Computed values

## CaAg$_{3}$Ga$_{2}$ (space group P6/mmm), neutral N interstitial, 36-atom cell
DFT-PBEsol results
mean density of states in a window of roughly ±0.4 eV centred on E$_{F}$: 0.365 states/eV per atom

## Pt3Ag4 (space group R3), Mg substituting for Ag (site 1 of 2), 1 in 16
r2SCAN+SOC results
mean density of states in a window of roughly ±0.4 eV centred on E$_{F}$: 0.544 states/eV per atom

## Sr$_{8}$MgIn$_{2}$ (space group Immm), substitutional Sn impurity at the In site, 1 in 6
DFT-r2SCAN results
mean density of states in a window of roughly ±0.4 eV centred on E$_{F}$: 0.789 states/eV per atom

## C15 TaV$_{2}$ (space group Fd$\bar{3}$m), substitutional Mn impurity at the vanadium site, 1 in 16
MS-PBEl results
mean density of states in a window of roughly ±0.4 eV centred on E$_{F}$: 1.161 states/eV per atom

## Hf3TaS2Se6 (space group P2/m), neutral Se vacancy (next to 1 Hf and 2 Ta), 36-atom cell
r2SCAN+D3(BJ) results
mean density of states in a window of roughly ±0.4 eV centred on E$_{F}$: 0.241 states/eV per atom

## IrGe$_{4}$ (space group P3$_{1}$21), substitutional Au impurity at the Ge site (site 1 of 3), 1 in 24
DFT-PBEsol results
mean density of states in a window of roughly ±0.4 eV centred on E$_{F}$: 0.288 states/eV per atom

## HfZr$_{3}$NbN$_{5}$ (space group R3m)
DFT-r2SCAN results
mean density of states in a window of roughly ±0.4 eV centred on E$_{F}$: 0.327 states/eV per atom

## TaNi$_{6}$Al (space group P4/mmm)
DFT-r2SCAN results
mean density of states in a window of roughly ±0.4 eV centred on E$_{F}$: 0.348 states/eV per atom

## TiPtSTe$_{3}$ (space group P3m1), neutral vacancy on the Te sublattice (site 2 of 3), 24-atom cell
DFT (LDA) results
mean density of states in a window of roughly ±0.4 eV centred on E$_{F}$: 0.758 states/eV per atom
net spin magnetic moment per cell: 0.003 μB
largest single-site spin moment (m$_{max}$): 0.002 μB

## Ga$_{6}$Al$_{2}$N$_{7}$P (space group P3m1), substitutional As impurity at the N site (site 3 of 7), 3.57% As
DFT-PBEsol results
mean density of states in a window of roughly ±0.4 eV centred on E$_{F}$: 0.046 states/eV per atom

## ScCu$_{5}$ (space group F$\bar{4}$3m), neutral vacancy on the Cu sublattice (16-fold site), 48-atom cell
optB86b-vdW results
remark: doubtful: a label or description may not fit the structure that was computed
mean density of states in a window of roughly ±0.4 eV centred on E$_{F}$: 0.514 states/eV per atom

## Hf$_{3}$Ti$_{5}$Ru$_{2}$ (space group P1)
DFT-PBEsol results
mean density of states in a window of roughly ±0.4 eV centred on E$_{F}$: 1.136 states/eV per atom
E$_{mix}$ (ref. Ti$_{4}$Ru and Hf$_{4}$Ru, both I4/m): 29.28 meV atom⁻¹

## WPt$_{12}$Cu$_{3}$ (space group P4/mmm), substitutional Ni impurity at the Pt site (site 5 of 5), 4.17% Ni
AM05 results
mean density of states in a window of roughly ±0.4 eV centred on E$_{F}$: 0.889 states/eV per atom
degree of spin polarisation around E$_{F}$: -2.93 %
net spin magnetic moment per cell: 0.786 μB
largest single-site spin moment (m$_{max}$): 0.443 μB

## Zr$_{12}$ON$_{3}$ (space group P312)
DFT-PBEsol results
mean density of states in a window of roughly ±0.4 eV centred on E$_{F}$: 0.794 states/eV per atom
E$_{mix}$ (ref. Zr$_{3}$O and Zr$_{3}$N, both P$\bar{3}$1c): 0.996 meV atom⁻¹

## Zr$_{2}$PtPdAl$_{2}$ (space group P$\bar{6}$m2)
DFT (LDA) results
mean density of states in a window of roughly ±0.4 eV centred on E$_{F}$: 0.640 states/eV per atom

## Mn$_{3}$Co$_{2}$Pt$_{2}$Ni$_{5}$ (space group Pm), neutral vacancy on the Mn sublattice (next to 2 Co, 9 Ni and 1 Pt), 24-atom cell
r2SCAN+rVV10 results
mean density of states in a window of roughly ±0.4 eV centred on E$_{F}$: 0.708 states/eV per atom
degree of spin polarisation around E$_{F}$: -47.09 %
net spin magnetic moment per cell: 34.91 μB
largest single-site spin moment (m$_{max}$): 3.798 μB

## LaAu$_{4}$Ag$_{2}$ (space group I4/mmm), substitutional Pb impurity at the Ag site, 25% Pb
r2SCAN+SOC results
mean density of states in a window of roughly ±0.4 eV centred on E$_{F}$: 0.396 states/eV per atom

## RuSb (space group Pnma)
DFT-r2SCAN results
mean density of states in a window of roughly ±0.4 eV centred on E$_{F}$: 0.814 states/eV per atom

## ZrMoN2 (space group R-3)
TM results
mean density of states in a window of roughly ±0.4 eV centred on E$_{F}$: 0.318 states/eV per atom

## Ta$_{3}$WCu$_{4}$Al$_{4}$ (space group Cm), neutral vacancy on the Ta sublattice (next to 5 Al, 7 Cu, 3 Ta and 1 W), 36-atom cell
DFT-PBEsol results
mean density of states in a window of roughly ±0.4 eV centred on E$_{F}$: 0.479 states/eV per atom

## Sc$_{3}$SbSe$_{2}$ (space group C2/c)
vdW-DF3-opt1 results
mean density of states in a window of roughly ±0.4 eV centred on E$_{F}$: 0.561 states/eV per atom

## Ta$_{3}$AsP$_{2}$ (space group P$\bar{6}$m2)
DFT-PBEsol results
mean density of states in a window of roughly ±0.4 eV centred on E$_{F}$: 0.188 states/eV per atom

## TiAu2 (space group I4/mmm), Mg substituting for Ti, 11.1% Mg
DFT-r2SCAN results
mean density of states in a window of roughly ±0.4 eV centred on E$_{F}$: 0.495 states/eV per atom
degree of spin polarisation around E$_{F}$: 25.70 %
net spin magnetic moment per cell: 2.634 μB
largest single-site spin moment (m$_{max}$): 0.581 μB

## In2AlPAs2 (space group P-3m1), neutral As vacancy, 24-atom cell
DFT-HSE06 results
mean density of states in a window of roughly ±0.4 eV centred on E$_{F}$: 0.244 states/eV per atom

## Mo3Rh5 (space group Amm2)
OFR2 results
mean density of states in a window of roughly ±0.4 eV centred on E$_{F}$: 0.793 states/eV per atom

## Sr3MgAl8 (space group R3m), Tl substituting for Al (site 2 of 4), 1 in 32
DFT-HSE06 results
mean density of states in a window of roughly ±0.4 eV centred on E$_{F}$: 0.472 states/eV per atom

## IrNi2AgO6 (space group R3)
vdW-DF2 results
mean density of states in a window of roughly ±0.4 eV centred on E$_{F}$: 0.683 states/eV per atom
degree of spin polarisation around E$_{F}$: 6.59 %
largest single-site spin moment (m$_{max}$): 0.990 μB

## Ca2LaIn9 (space group P4/mmm), Mg substituting for Ca, 1 in 4
DFT-PBEsol results
mean density of states in a window of roughly ±0.4 eV centred on E$_{F}$: 0.487 states/eV per atom

## Mg2Rh5GaB2 (space group P4/mbm), In substituting for Ga, 1 in 4
DFT-HSE06 results
mean density of states in a window of roughly ±0.4 eV centred on E$_{F}$: 0.216 states/eV per atom

## WNb6CN6 (space group Cm, No. 8)
DFT-PBEsol results
mean density of states in a window of roughly ±0.4 eV centred on E$_{F}$: 0.167 states/eV per atom

## CoPdO$_{3}$ (space group R$\bar{3}$), neutral Co-on-Pd antisite defect, 40-atom cell
r2SCAN+rVV10 results
remark: doubtful: the cells may be in different spin or electronic states, so their differences needn't come from the stated change
mean density of states in a window of roughly ±0.4 eV centred on E$_{F}$: 0.420 states/eV per atom
net spin magnetic moment per cell: 9.004 μB

## V3Al (space group Pm-3n), Re substituting for Al, 25% Re
r2SCAN+SOC results
mean density of states in a window of roughly ±0.4 eV centred on E$_{F}$: 1.107 states/eV per atom